Simulation summary

HZO (HfZrO$_{4}$) in No. 7, ($\mathrm{Ti_{Hf}}$–$\mathrm{Al_{Hf}}$) defect complex, ordered phase of the alloy, minimum-energy defect configuration at each q; r2SCAN meta-GGA (remark: not checked against measurements); relaxation volume ΔV$_{rel}$ of the -2 charge state, Fermi energy at the valence band edge -0.2 Å^3; Ω$_{rel}$ for q = -2 with E$_{F}$ at the conduction-band minimum -4.3 Å^3
diamond cubic Si in Fd-3m, Au on Si's site next to S on Si's site, net spin 1 μB at charge 0 and 0 μB at charge -1; HISS + one-dimensional multiphonon theory with HSE06 coupling (remark: such values missed their lab check badly, and real capture can be far faster); direct nonradiative multiphonon electron capture cross section at room temperature, initial charge state 0 2.5e-15 cm²
a free-standing (001) film of 6 cation layers cut from polar orthorhombic (Pca21) Hf0.5Zr0.5O2, polar axis c, Hf and Zr in alternate planes, 1×2 cell, with 2 × (OH⁻ added on the positive face and H⁺ added on the negative face), doped with 1 Zn for Hf and 1 O vacancy per 53 Å² cell, dopants in the outermost cation layer at the polarization's positive face; r2SCAN+rVV10 (remark: not checked against measurements; the doped film is only metastable); energy of solution with wurtzite ZnO as reactant and monoclinic HfO$_{2}$ as product 0.337 eV per Zn
Ni in Fm-3m, (465) surface, unreconstructed, vicinal to (111); LDA on rescaled PBEsol geometries (remark: not checked against measurements); γ$_{surf}$ 2.75 J/m^2 [observed: Ni (Fm-3m): mean surface energy = 2.28 J/m² (solid-vapor surface)]
β-Si$_{3}$N$_{4}$(0001) slab with 6.0 NH$_{2}$ and 6.0 NH surface sites per nm², reaction Ta-N-H* + TiCl4 → Ta-N-TiCl3* + HCl (next cycle's ligand exchange; following N-H* + TaCl5 → N-TaCl4* + HCl and then N-TaCl4* + NH3 → N-TaCl3(NH2)* + HCl and then N-TaCl3(NH2)* + NH3 → N-TaCl2(NH2)2* + HCl and then N-TaCl2(NH2)2* + NH3 → N-TaCl(NH2)3* + HCl and then N-TaCl(NH2)3* + NH3 → N-Ta(NH2)4* + HCl; the grafted Ta is bonded to one NH of the surface), in-plane supercell area of 1.50 nm²; r2SCAN+rVV10 (remark: the saddle covers only a later part of the step); saddle-point distance R(Ti···N) of the bond formed in the reaction 1.96 Å; TS bond length of the scissile N-H bond 1.43 Å; TS bond length of the scissile Ti-Cl bond 4.01 Å; lower bound for the imaginary frequency ν‡ at the saddle point 363 cm⁻¹
nitrided 4H-SiC/SiO$_{2}$ stack with (0001) and (000-1) interfaces, Si atom (bonded to 2 O at 1.64 to 1.66 Å, 1 N at 1.80 Å and 1 Si at 2.58 Å; 1.5 Å from the defect's centre; 2.6 Å into the amorphous SiO2 from the interface at the Si face (0001) of 4H-SiC) at an O vacancy (charge 0; 3.9 Å into the amorphous SiO2 from the interface at the Si face (0001) of 4H-SiC) in a stack; HSE06 ΔSCF (remark: atoms' shifts narrowly missed their lab check; one small model of the interface; the frozen core made Si's shifts 12% too large in test molecules; includes this model's interface dipole); Si 2p core-level shift relative to the mean binding energy inside defect-free 4H-SiC 1.53 eV
ruthenium metal (Ru) in No. 194, randomly distributed Ge_Ru substitutional defects, concentration of 12.0 per 100 host sites, no thermal vibrations, isotropic average; r2SCAN + Kubo-Greenwood on PBEsol geometries; residual (zero-temperature) resistivity 78.3 uOhm cm; residual electrical resistivity normalized by defect concentration 6.5 μΩ cm per % of sites
aminated monoclinic HfO2(001), with 3.8 bridging NH2 and 3.8 bridging OH per nm², Sn atom (in C8H25N4Sn; bonded to 4 N, and to N of the surface) of reacted Sn(NMe2)4 (turned into C8H25N4Sn (with H from the slab, on Hf and N)), coverage 0.95 per nm²; r2SCAN on r2SCAN+rVV10 geometries (remark: the surface is metastable, as it has a lower form; other products may be lower); ground-state QTAIM charge of Sn 2.23 e; Sn Bader charge (core-hole state, incl. hole charge) 2.43 e; number of electrons gained by the adsorbate on core-hole formation from Bader analysis, which overestimates the charge transfer 0.26
thermal ALD cycle MoO$_{2}$Cl$_{2}$ / purge / CH$_{3}$OH / purge for Mo on Mo(111), doses: 10 Pa for 2 s then 100 Pa for 10 s, with 5 s purges; a mean-field microkinetic model on RPBE//rev-vdW-DF2 (worse than guessing on published processes) (remark: this model missed its lab check; no growth of Mo; that may be false, as this functional puts deposition too far uphill); net GPC (Mo, 400 °C) 0.00 atoms/nm²
free-standing Hf$_{0.5}$Zr$_{0.5}$O$_{2}$ slab (parent phase: monoclinic P21/c, orientation: ($\bar{1}$11), cation layers: 6), Hf and Zr in alternate planes, bare, doped with 1 Y for Hf and 1 interstitial H per 44 Å² cell, dopants in the outermost cation layer; r2SCAN+rVV10 (remark: not checked against measurements); solution energy, taking up bixbyite Y$_{2}$O$_{3}$ and H$_{2}$O and giving off monoclinic HfO$_{2}$ -1.725 eV per Y; Δ(E$_{vac}$,near − E$_{vac}$,far) on doping (faces near to and far from the dopants) -0.93 eV
gaseous ZrF4(NHMe2), name: (dimethylamine)tetrafluorozirconium; binary-encounter-Bethe (BEB) theory on G0W0 levels//ωB97X-D3(BJ) (remark: not checked against measurements); maximum total electron-impact ionization cross section 16.4 Å²; electron energy at the ionization cross section maximum 98 eV
the reaction Rh(CH2CHCH2)(CH2CHCH)* → Rh(CH2CHCH2)* + CH2CHCH* on Rh(100); RPBE//rev-vdW-DF2 (remark: this method puts whole depositions too far uphill); energy change of the surface reaction, each species adsorbed on its own -0.03 eV
4H-silicon carbide, $\mathrm{Nb_{Si}}$, 4H polytype, charge -1, spin 1, on the quasi-cubic site of Si, about C3v symmetry, nucleus: Nb with 5 C at 2.08 to 2.78 Å, part of the defect and with the most spin; r2SCAN on HSE06 geometries; atomic spin population (Voronoi partitioning) 1.235 electrons
Be on W's site in amorphous W50Si20N30, mean over sites; RPBE on r2SCAN geometries (remark: not checked against measurements; a learned potential made the glass; sites were chosen for an easy hop of the host's atom); vacancy exchange barrier with a neighboring W vacancy 0.57 eV
gallium(III) arsenide (GaAs), $\mathrm{Fe_{i}}$, μ$_{tot}$(q = +2) = 4 μB, μ$_{tot}$(q = +1) = 3 μB, q = +1 in a metastable atomic configuration; DD-r2SCAN + one-dimensional multiphonon theory with HSE06 coupling (remark: from an extrapolated curve; such values missed their lab check badly, and real capture can be far faster); direct multiphonon hole capture cross-section at room temperature, charge state +1 4.5e-17 cm²
molybdenum phosphide (MoP) in No. 187, interstitial tin ($\mathrm{Sn_{i}}$) diffusion; PBEsol on r2SCAN geometries (remark: not checked against measurements); migration barrier within the (001) plane 3.24 eV; migration barrier in all three dimensions 3.36 eV; transition-state solution energy of Sn, highest saddle, vs. elemental bulk Sn 10.73 eV; E$_{int}$ − E$_{min}$, with E$_{int}$ for the true interstitial and E$_{min}$ for the lowest-energy form, on a host site 3.08 eV; migration barrier for purely interstitial diffusion, without occupying a host lattice site 0.28 eV
1.4×10²¹ cm⁻³ Si-doped InAlP$_{2}$ (P-4m2 host, Al-site dopant fraction 12.5%), ordered alloy, periodically repeated neutral dopants, lattice constants fixed at the undoped r2SCAN values, no SOC; HSE06 on r2SCAN geometries (remark: not checked against measurements; unreliable, as the coarse k-mesh may polarize the carriers falsely); exchange splitting of the valence band maximum (minority minus majority spin) 0.007 eV; spin splitting at the bottom of the conduction band (E$_{minority}$ − E$_{majority}$) 0.112 eV
substitutional zinc (Zn_Hf) near the interface in an amorphous HfO$_{2}$-on-In$_{3}$GaZn$_{2}$O$_{8}$ stack, both layers amorphous, 7-coordinated site (all O) in amorphous HfO$_{2}$, 2.5 Å away from interface 2; r2SCAN meta-GGA (remark: one site in one model; a metastable level in HSE06; includes a wider rearrangement of the stack; involves a charge at which the stack's own anions bond to each other; the same calculation in HSE06 missed its lab check); 0/-1 trap level above the valence band edge of amorphous In$_{3}$GaZn$_{2}$O$_{8}$ 0.88 eV
Si$_{0.5}$Ge$_{0.5}$(100)-(2×1) with its dimer atoms each bearing one Cl, etch step H(g) → H (on the site's own Ge), with the surface's Ge-Si and Ge-Cl parted, and Si-Cl formed (the first reaction of H• near the Ge-Si back bond of (*Si)GeCl3; once the site has reacted with 2 Cl2), bonded neighbors of one Ge in the initial state: Cl (2.17 Å), Cl (2.17 Å), Cl (2.17 Å), Si (2.52 Å), lateral cell area 1.22 nm²; transition-state theory on HSE06-D3(BJ)//r2SCAN+rVV10 (remark: this method missed its lab check on barriers; another bond may react more easily; includes the strain of a crowded layer; one random arrangement of the alloy; semilocal DFT tends to lower or remove radicals' barriers; the path was followed in a higher electronic state); log10 r (r in s⁻¹ per free site) from the gas phase at 1 Torr, 25 °C -0.9; log10 r (r in s⁻¹ per free site) from the gas phase at 1 Torr, 250 °C 1.7; log10 r (r in s⁻¹ per free site) from the gas phase at 1 Torr, 600 °C 3.0
antipolar orthorhombic (Pbca) ZrO2 with Sr on 6.25% of the cation sites and Ta on 12.5% of the cation sites, stress-free, one quasi-random Zr26Ta4Sr2O64 cell; r2SCAN+rVV10 (remark: not checked against measurements); shortest cell edge in the pseudocubic setting 5.044 Å; median of the three pseudocubic lattice parameters 5.097 Å; maximum pseudocubic lattice parameter 5.270 Å
hafnium orthosilicate (HfSiO$_{4}$) in No. 141, $\mathrm{Mn_{Hf}}$, Q = +2, S = 5/2, point group ~Cs; PBEsol on HSE06 geometries; total spin-up minus spin-down population of the Hf atoms -0.01 electrons; total spin-up minus spin-down population of the Mn atoms 2.75 electrons; total spin-up minus spin-down population of the O atoms 2.25 electrons; total spin-up minus spin-down population of the Si atoms 0.01 electrons
indium aluminum arsenide (InAl$_{3}$As$_{4}$) in No. 215, $\mathrm{Ti_{i}}$, chemically ordered alloy; r2SCAN with HSE06 band edges (remark: a lower state may be missing; a charge may not be stable; a further charge may be stable); upper limit of the stable charge-state range 4 e
N on O's site with added H near the interface of amorphous Al2O3 on ZnO(11-20), in the ZnO, 2.3 Å away from interface 1; HSE06 hybrid DFT (remark: one site in one model; the passivant doesn't stay bonded at the defect; an unsure charge correction; not checked against measurements); hydrogen binding energy relative to the interstitial 5.5 Å inside ZnO, with the Fermi level at the valence band maximum of ZnO (positive if bound) -0.07 eV
monoclinic gallia, ($\mathrm{Mg_{Ga}}$–$\mathrm{Ge_{Ga}}$) defect complex, charge +1, spin 1/2, on the Ga site with 4 O at a mean 1.84 Å and the Ga site with 6 O at a mean 2.00 Å, about C1 symmetry, nucleus: Ga with 4 O at 1.82 to 1.90 Å, 1.9 Å from the atom with the most spin, the lower in isotropic coupling's size of 2 such; HSE06 hybrid DFT; ⁶⁹Ga quadrupolar coupling constant C$_{Q}$ 30.8 MHz; EFG asymmetry parameter η 0.56; atomic spin population (Voronoi partitioning) -0.005 electrons; PAW-sphere s spin population of the atom -0.003 electrons; atomic p spin population ρ$_{p}$ (PAW sphere) -0.007 electrons; d-projected spin magnetization within the atom's PAW sphere 0.003 electrons